LuYAl2O6 [P-3m1] was studied in MACE-MPA-0+D3(BJ) (machine-learned potential), where its elastic tensor component C44 equals 142.9 GPa, its Poisson's ratio (Voigt–Reuss–Hill average) equals 0.292, its longitudinal wave velocity of the polycrystalline aggregate equals 7.000 km s⁻¹, its polycrystalline transverse sound velocity equals 3.796 km s⁻¹ and its Debye characteristic temperature from elastic data equals 558.5 K. Within PET-OMat-S (machine-learned potential), Cu4GaVO8 [I-4m2, #119] is found to have an elastic tensor component C44 of 29.54 GPa. CuPt-ordered InGaAs2 [R3m] was studied in GGA-PBEsol, where its elastic tensor component C44 equals 28.72 GPa, its Poisson's ratio (Voigt–Reuss–Hill average) equals 0.276, its estimated Vickers hardness (empirical correlation) equals 4.810 GPa, its longitudinal wave velocity of the polycrystalline aggregate equals 4.346 km s⁻¹, its polycrystalline transverse sound velocity equals 2.417 km s⁻¹ and its Debye characteristic temperature from elastic data equals 272.4 K. Within PET-OMat-S (machine-learned potential), Ti2Ni2AlP [R3m, #160] is found to have an elastic tensor component C44 of 78.58 GPa. Nb4WC2N3 [P-6m2, #187] was studied in MACE-MPA-0 (machine-learned potential), where its elastic tensor component C44 equals 113.3 GPa, its Poisson's ratio (Voigt–Reuss–Hill average) equals 0.324, its longitudinal wave velocity of the polycrystalline aggregate equals 7.979 km s⁻¹, its polycrystalline transverse sound velocity equals 4.072 km s⁻¹ and its Debye characteristic temperature from elastic data equals 612.0 K. Ti2TaNbCo8 [R3m, #160] was studied in MACE-MPA-0 (machine-learned potential), where its elastic tensor component C44 equals 65.11 GPa, its Poisson's ratio (Voigt–Reuss–Hill average) equals 0.346, its longitudinal wave velocity of the polycrystalline aggregate equals 5.773 km s⁻¹, its polycrystalline transverse sound velocity equals 2.804 km s⁻¹ and its Debye characteristic temperature from elastic data equals 403.0 K. LaMnGa2 [P4/mmm, #123] was studied in MACE-MPA-0 (machine-learned potential), where its elastic tensor component C44 equals 36.94 GPa and its Poisson's ratio (Voigt–Reuss–Hill average) equals 0.347. LaFeAl2O6 [P4/mmm] was studied in MACE-MPA-0 (machine-learned potential), where its elastic tensor component C44 equals 14.75 GPa. Li2Ca4ZnCd [R-3m, #166] was studied in PET-MAD-S 1.6 (machine-learned potential), where its elastic tensor component C44 equals 14.12 GPa. In3Au2CuSn6 [P-3m1] was studied in PET-OMat-S (machine-learned potential), where its elastic tensor component C44 equals 11.20 GPa, its Poisson's ratio (Voigt–Reuss–Hill average) equals 0.376, its longitudinal wave velocity of the polycrystalline aggregate equals 2.332 km s⁻¹, its polycrystalline transverse sound velocity equals 1.039 km s⁻¹ and its Debye characteristic temperature from elastic data equals 116.0 K. InGaAlP3 [P3m1] was studied in GFN1-xTB (tight binding), where its elastic tensor component C44 equals 28.70 GPa, its Poisson's ratio (Voigt–Reuss–Hill average) equals 0.299, its estimated Vickers hardness (empirical correlation) equals 4.991 GPa, its longitudinal wave velocity of the polycrystalline aggregate equals 5.622 km s⁻¹, its polycrystalline transverse sound velocity equals 3.011 km s⁻¹ and its Debye characteristic temperature from elastic data equals 351.5 K. Within Stillinger-Weber (force field), CdHgZn2S4 [P3m1, #156] is found to have an elastic tensor component C44 of 27.42 GPa. SrFeO2 [P4/mmm, #123] was studied in CHGNet 0.3.0 (machine-learned potential), where its elastic tensor component C44 equals 26.26 GPa, its Poisson's ratio (Voigt–Reuss–Hill average) equals 0.284, its longitudinal wave velocity of the polycrystalline aggregate equals 5.094 km s⁻¹, its polycrystalline transverse sound velocity equals 2.796 km s⁻¹ and its Debye characteristic temperature from elastic data equals 381.4 K. ordered AlAs0.5Sb0.5 [P-4m2, #115] was studied in PET-OMat-S (machine-learned potential), where its elastic tensor component C44 equals 41.72 GPa. Cs2AuSbCl6 [P4/mmm, #123] was studied in PET-MAD-S 1.6 (machine-learned potential), where its elastic tensor component C44 equals 6.60 GPa. SiGe [R3] was studied in Tersoff (force field) (remark: doubtful: it relaxed to a cell whose proportions differ from the given one's by over 8%), where its elastic tensor component C44 equals 35.99 GPa, its Poisson's ratio (Voigt–Reuss–Hill average) equals 0.280, its estimated Vickers hardness (empirical correlation) equals 6.946 GPa, its longitudinal wave velocity of the polycrystalline aggregate equals 5.890 km s⁻¹, its polycrystalline transverse sound velocity equals 3.257 km s⁻¹ and its Debye characteristic temperature from elastic data equals 402.9 K. CdIn2GeO6 [R3, #146] was studied in SevenNet-l3i5 (machine-learned potential), where its elastic tensor component C44 equals 42.83 GPa, its Poisson's ratio (Voigt–Reuss–Hill average) equals 0.341, its longitudinal wave velocity of the polycrystalline aggregate equals 5.639 km s⁻¹, its polycrystalline transverse sound velocity equals 2.773 km s⁻¹ and its Debye characteristic temperature from elastic data equals 399.2 K. Within r²SCAN, CuAu-ordered In0.5Ga0.5Sb (remark: doubtful) is found to have an elastic tensor component C44 of 32.36 GPa, a Poisson's ratio (Voigt–Reuss–Hill average) of 0.262, an estimated Vickers hardness (empirical correlation) of 3.804 GPa, a longitudinal wave velocity of the polycrystalline aggregate of 3.747 km s⁻¹, a polycrystalline transverse sound velocity of 2.129 km s⁻¹ and a Debye characteristic temperature from elastic data of 222.0 K. Within PET-OMAD-S (machine-learned potential), YSc3Al3N7 [R3m, #160] is found to have an elastic tensor component C44 of 134.3 GPa, a Poisson's ratio (Voigt–Reuss–Hill average) of 0.213, a longitudinal wave velocity of the polycrystalline aggregate of 9.375 km s⁻¹, a polycrystalline transverse sound velocity of 5.664 km s⁻¹ and a Debye characteristic temperature from elastic data of 855.5 K. In2GaN3 [P3m1] was studied in PET-OMAD-S (machine-learned potential), where its elastic tensor component C44 equals 49.72 GPa, its Poisson's ratio (Voigt–Reuss–Hill average) equals 0.317, its estimated Vickers hardness (empirical correlation) equals 8.940 GPa, its longitudinal wave velocity of the polycrystalline aggregate equals 5.746 km s⁻¹, its polycrystalline transverse sound velocity equals 2.977 km s⁻¹ and its Debye characteristic temperature from elastic data equals 410.2 K. Within GGA-PBEsol, ZnPbPAs [P3m1, #156] (in the ZnSnPAs lattice) is found to have an elastic tensor component C44 of 12.31 GPa. IrNi3Si8 [P4/mmm] was studied in MACE-MPA-0 (machine-learned potential), where its elastic tensor component C44 equals 53.98 GPa. Within PET-OMat-S (machine-learned potential), WNbCo6 [P-6m2, #187] is found to have an elastic tensor component C44 of 108.9 GPa. ScH2F [P4/mmm, #123] was studied in PET-MAD-S 1.6 (machine-learned potential), where its elastic tensor component C44 equals 15.66 GPa, its Poisson's ratio (Voigt–Reuss–Hill average) equals 0.295, its longitudinal wave velocity of the polycrystalline aggregate equals 7.229 km s⁻¹, its polycrystalline transverse sound velocity equals 3.900 km s⁻¹ and its Debye characteristic temperature from elastic data equals 522.5 K. Within MACE-MPA-0 (machine-learned potential), MnCdSn2O6 [R3, #146] is found to have an elastic tensor component C44 of 33.67 GPa, a Poisson's ratio (Voigt–Reuss–Hill average) of 0.347, a longitudinal wave velocity of the polycrystalline aggregate of 5.625 km s⁻¹, a polycrystalline transverse sound velocity of 2.724 km s⁻¹ and a Debye characteristic temperature from elastic data of 387.8 K. gold [I4/mmm, #139] was studied in GGA-PBE, where its elastic tensor component C44 equals 32.33 GPa. Within GGA-PBEsol, CsCl-type LaCd is found to have an elastic tensor component C44 of 36.50 GPa and a Poisson's ratio (Voigt–Reuss–Hill average) of 0.336. Within PET-OMat-S (machine-learned potential), CoNiSn4 [R-3m, #166] is found to have an elastic tensor component C44 of 38.86 GPa, a Poisson's ratio (Voigt–Reuss–Hill average) of 0.331, a longitudinal wave velocity of the polycrystalline aggregate of 3.942 km s⁻¹, a polycrystalline transverse sound velocity of 1.981 km s⁻¹ and a Debye characteristic temperature from elastic data of 243.1 K. Within RPBE, HgZnSeTe [R3m] (remark: doubtful) is found to have an elastic tensor component C44 of 11.36 GPa, a Poisson's ratio (Voigt–Reuss–Hill average) of 0.334, a longitudinal wave velocity of the polycrystalline aggregate of 3.029 km s⁻¹, a polycrystalline transverse sound velocity of 1.512 km s⁻¹ and a Debye characteristic temperature from elastic data of 159.3 K. In3PAs2 [P3m1, #156] was studied in GGA-PBEsol (remark: doubtful), where its elastic tensor component C44 equals 23.59 GPa, its Poisson's ratio (Voigt–Reuss–Hill average) equals 0.312, its estimated Vickers hardness (empirical correlation) equals 3.820 GPa, its longitudinal wave velocity of the polycrystalline aggregate equals 4.169 km s⁻¹, its polycrystalline transverse sound velocity equals 2.178 km s⁻¹ and its Debye characteristic temperature from elastic data equals 241.0 K. Within GGA-PBE, Sn2GeSeTe2 [P-3m1] (remark: doubtful) is found to have an elastic tensor component C44 of 47.77 GPa, a Poisson's ratio (Voigt–Reuss–Hill average) of 0.217, a longitudinal wave velocity of the polycrystalline aggregate of 3.809 km s⁻¹, a polycrystalline transverse sound velocity of 2.290 km s⁻¹ and a Debye characteristic temperature from elastic data of 245.3 K. Al3As2Sb [P3m1] was studied in PET-MAD-S 1.6 (machine-learned potential), where its elastic tensor component C44 equals 31.92 GPa, its Poisson's ratio (Voigt–Reuss–Hill average) equals 0.261, its estimated Vickers hardness (empirical correlation) equals 5.247 GPa, its longitudinal wave velocity of the polycrystalline aggregate equals 5.251 km s⁻¹, its polycrystalline transverse sound velocity equals 2.986 km s⁻¹ and its Debye characteristic temperature from elastic data equals 337.8 K.